r²SCAN+rVV10 gives tetragonal CsGdTe4 (space group P4/nbm) a largest sphere-integrated spin magnetic moment of 7.07 Bohr magnetons.